At the HSE06 hybrid DFT level, Co2V2O7 (cobalt pyrovanadate) (P-1) shows a calculated bandgap energy of 2.5 eV. According to r2SCAN meta-GGA, W2NiOsB2 (Pmn2_1) has a calculated bandgap energy of 0.0 eV. At the HSE06 hybrid DFT level, Sr2IrTaO6 (P2_1/c) shows a calculated bandgap energy of 3.2 eV. According to HSE06 hybrid DFT, MgAl4GeN6 (P2_1) has a calculated bandgap energy of 4.8 eV.